DFT results

Sr2InF7 [P21/c], holes by HSE06 with spin–orbit coupling (remark: The holes are so heavy that they may hop rather than move in bands, which the calculation assumes) -> 900 K Seebeck coefficient when doped to 1e+18 carriers per cubic centimeter 918 uV/K, 900 K Seebeck coefficient when doped to 1e+19 carriers per cubic centimeter 720 uV/K, 900 K Seebeck coefficient when doped to 1e+20 carriers per cubic centimeter 522 uV/K, 900 K Seebeck coefficient when doped to 1e+21 carriers per cubic centimeter 325 uV/K
zircon ScVO4, V 2p3/2 by HSE06 hybrid DFT -> binding energy relative to the valence band maximum 514.01 eV